Computed values

Within r2SCAN meta-GGA, Ta3Mo (P2_1/m) is found to have an elastic constant (C44) of 83.2 GPa, an elastic constant (C55) of 87.4 GPa, an elastic constant (C66) of 66.7 GPa, an elastic constant (C15) of 6.9 GPa, an elastic constant (C25) of -1.7 GPa and an elastic constant (C35) of 7.6 GPa.
Within r2SCAN meta-GGA, ZrCu (Cm) is found to have a plasma frequency of 2.37 eV, a rms Fermi velocity of 2.05 ×10⁵ m/s, a resistivity times mean free path of 19.1 ×10⁻¹⁶ Ω m², a lowest plasma frequency of 2.14 eV, a highest plasma frequency of 2.57 eV and a resistivity times mean free path along best axis of 16.4 ×10⁻¹⁶ Ω m².
Ba3Cr2SbO9 (Ama2) was studied in r²SCAN+U, where its nearest neighbours (Cr–O) equals 1.91 Å, its nearest neighbours (Sb–O) equals 1.98 Å and its nearest neighbours (Ba–O) equals 2.84 Å.
Mg3Ga2 (R-3c) was studied in r2SCAN meta-GGA, where its interband ε2 (3 eV) equals 11 and its interband ε2 (5 eV) equals 2.2.